B1WC run on CdHgZn₄Se₆ (space group P3m1, no. 156) finished: computed minimum direct band gap = 1.089 eV
WC run on InHBr₂ (space group I4/mcm, no. 140) finished: elastic stiffness c33 = 17.23 GPa, elastic stiffness c44 = 7.08 GPa, Hill-averaged Poisson ratio = 0.335, vL (polycrystal) = 2.575 km s⁻¹, transverse elastic wave velocity in the polycrystal = 1.283 km s⁻¹, elastic-constant Debye temperature TD = 144.2 K
HSE06 run on BAs (space group P42/mnm) finished: ρ = 4.963 g cm⁻³, average nearest-neighbor distance = 2.047 Å, cell parameter a = 5.840 Å, unit-cell edge length c = 3.364 Å, average nearest-neighbor distance at the 4-coordinate As site = 2.071 Å; vs experimental value: BAs (F-43m): density = 5.22 g/cm³
TM run on TiW₂Al₆ (space group C222, no. 21), external pressure of 6 GPa finished: electronic density of states near the Fermi level (within about 0.2 eV) = 0.758 states/eV per atom
PET-OMat-S (machine-learned potential) run on CrAu₅ (space group Cmmm, no. 65) finished: volume = 17 Å³/atom
r2SCAN run on Ba₄AsSe₃ (space group Pm3̄m, no. 221) finished: bulk modulus B = 37 GPa
PBEsol run on Cd3Zn3S2Se4 (space group Pm), +0.8% biaxial strain in the (001) plane finished: harmonic mean of the directional hole effective masses = 0.251 m0, strain-induced change in total energy = 0.800 meV/atom, mean in-plane stress (negative in compression) = 0.821 GPa
OFR2 run on Pt₄AuCu₅ (space group P4/mmm, no. 123) finished: electronic density of states near the Fermi level (within about 0.2 eV) = 0.686 states/eV per atom
PBE run on Co₃Zn₂Sn (space group P3̄m1, no. 164) finished: cell parameter a = 4.182 Å, unit-cell edge length c = 10.29 Å
GAM run on Fe₂NiPdTe₈ (space group C2/m, no. 12) finished: electronic density of states near the Fermi level (within about 0.4 eV) = 0.749 states/eV per atom, spin polarization near EF = -35.60 %, maximum local spin moment = 1.513 μB
r²SCAN+D3(BJ) run on CH₃BrClF (space group Pnma, no. 62) finished: harmonic mean of the directional hole effective masses = 1.749 m0
HSE06 run on Cu₂InSn (space group Pmmn, no. 59), orthorhombic Pmmn starting cell finished: computed energy gap = 0.0 eV
r²SCAN+rVV10 run on PbSrNBr (space group R3m, no. 160) finished: onset of the high-absorption region (α ≥ 10/μm) = 2.793 eV, R(589 nm) = 23.36 %, index of refraction n for 589 nm light = 2.870, extinction coefficient at 589 nm = 0.052, index of refraction n for 193 nm light = 1.510, extinction coefficient at 193 nm = 1.898
PBEsol run on Ti3IrNi3Si5 (space group R3m) finished: ρ = 6.201 g cm⁻³, average nearest-neighbor distance = 2.369 Å, cell parameter a = 3.878 Å, unit-cell edge length c = 40.23 Å, average nearest-neighbor distance at the 10-coordinate Ti site = 2.675 Å
r2SCAN run on Zr₄Ti₂BSb₂ (space group Amm2, no. 38), +2% (100) biaxial strain finished: computed energy gap = 0.0 eV
PET-OMat-S (machine-learned potential) run on CuInSn (space group F-43m) finished: Voigt–Reuss–Hill shear modulus = 18.84 GPa, E_Hill = 51.36 GPa, elastic stiffness c11 = 93.94 GPa, elastic stiffness c12 = 46.84 GPa, elastic stiffness c44 = 16.22 GPa, Hill-averaged Poisson ratio = 0.363
r2SCAN run on Pb₂WTiO₆ (space group C2/m, no. 12) finished: volume = 13 Å³/atom
PBEsol+DMFT run on RhCu (space group Pm3̄m, no. 221) finished: largest long-lived d-shell local moment in the paramagnetic state = 0.327 μB, maximum instantaneous local moment of a d shell = 1.261 μB, mass enhancement factor = 1.383
r²SCAN+rVV10 run on Ti₂SeS (space group P3̄m1, no. 164) finished: electronic density of states near the Fermi level (within about 0.4 eV) = 0.638 states/eV per atom
PBEsol run on BeCdO2 (space group I-42d) finished: volume = 10 Å³/atom
WC run on Fe4Ga3Ge (space group R3) finished: electronic density of states near the Fermi level (within about 0.2 eV) = 0.679 states/eV per atom, spin polarization near EF = -66.41 %, maximum local spin moment = 1.932 μB
HSE06 run on SrAgTeCl (space group P4/nmm, no. 129) finished: computed minimum direct band gap = 2.262 eV, harmonic mean of the directional hole effective masses = 0.535 m0
PBEsol run on V₃Mn₂ReCo₃Pt₃ (space group P1̄, no. 2) (remark: doubtful) finished: maximum first-shell bond length around cobalt = 2.630 Å
HSE06 run on Au₃InSb₂ (space group Cmcm, no. 63), uniaxially strained by +2% along [100] finished: computed energy gap = 0.0 eV
r2SCAN run on Al₂RuCu₂ (space group I4/mmm, no. 139), lattice fixed to that of Al₂CoCu₂ finished: electronic density of states near the Fermi level (within about 0.2 eV) = 0.269 states/eV per atom
PET-OMat-S (machine-learned potential) run on RbCaH₃ (space group Pm3̄m, no. 221), (001) in-plane biaxial strain of +2.4%, no out-of-plane cell relaxation finished: strain-induced change in total energy = 3.907 meV/atom, mean in-plane stress (negative in compression) = 1.289 GPa
PET-OMat-S (machine-learned potential) run on Ni₂CrTaO₆ (space group R3, no. 146) finished: elastic stiffness c44 = 107.7 GPa, Hill-averaged Poisson ratio = 0.283, vL (polycrystal) = 6.706 km s⁻¹, transverse elastic wave velocity in the polycrystal = 3.689 km s⁻¹, elastic-constant Debye temperature TD = 556.2 K
r2SCAN run on Nb₄Ga₄BiSb₃ (space group I4mm, no. 107), lattice fixed to that of Nb₄Si₄BiSb₃ finished: average nearest-neighbor distance = 2.725 Å, average nearest-neighbor distance at the 8-coordinate Ga site = 2.687 Å
r2SCAN run on U2PdC2 (space group I4/mmm) (remark: doubtful) finished: formation energy = -0.4 eV per atom
HSE06 run on Pb₂GeMgTe₄ (space group Cmmm, no. 65) finished: computed minimum direct band gap = 1.057 eV
MACE-MPA-0 (machine-learned potential) run on NaCuIn2Se4 (space group I-42m) finished: volume = 28 Å³/atom
PBEsol run on TlInP2S6 (space group P21) finished: computed energy gap = 1.7 eV